a-HfO2 with an OH site density of 6.7 sites/nm², reaction O-H* + MoCl5 → O-MoCl4* + HCl at a full inhibitor layer of acetylacetone (enol) (bound by Hacac + OH* → C5H7O2* + H2O; 3.3 per nm²), lateral cell area 1.19 nm², under 10 Pa of gas by transition-state theory on optB88-vdW//r2SCAN+rVV10 (remark: not checked against measurements; an electron may have moved between the precursor and the surface; from a constrained structure, not a true saddle; one patch of a glass that a learned potential made; the adsorbed precursor is ionized, so this holds only at about one per cell; with estimated vibrations) -> k_B T² d ln k/dT for the reaction from the adsorbed state at 400 °C 1.10 eV, base-10 logarithm of the unimolecular rate constant from the adsorbed state in s⁻¹ at 400 °C 2.3